HSE06+D3(BJ) gives ordered Zr₀.₅Ti₀.₅Te₂ (P2/m, no. 10) a theoretical band gap of 0.00 eV.

HSE06 predicts that Ti4MoWP4 (P4/m) has a theoretical band gap of 0.00 eV.